Calculated properties

Q: What does r²SCAN give for titanium at the [1-10] tilt Σ3 (111) symmetric coincidence-site-lattice grain boundary in BCC Mo (one solute atom per 0.69 nm²) (remark: this method missed its lab check)?
A: The minimum segregation energy over all sites, relative to a substitutional site in bulk Mo (negative if bound) is 0.12 eV.